crystal  symmetry  functional  remark  alloy formation enthalpy from the P4/nmm parent compounds CsNaSe and CsLiSe [meV/atom]
Cs2NaLiSe2 (cesium sodium lithium selenide)  P-4m2  HISS  doubtful: it includes the strain energy of another functional's geometry  21.91